Simulation summary

## BaMg2Sb2 (space group No. 164)
r2SCAN+rVV10 results
bulk modulus: 41 GPa

## orthorhombic lanthanum indium oxide
a search for surface states (r2SCAN) results
remark: may differ on a face or cut of like energy
theoretical reach of empty surface states into the gap: 0.59 eV
theoretical reach of filled surface states into the gap: 0.17 eV
theoretical part of the gap that surface states fill: 0.76 eV

## CaAgBi (space group P63mc)
RPBE results
remark: +1.25 eV on another face
adsorption energy of N by RPBE: 1.54 eV

## Ca7Zr8Sb(BO3)16 (space group No. 2)
PBE0 results
density: 3.74 g/cm³
energy above competing phases: 45 meV/atom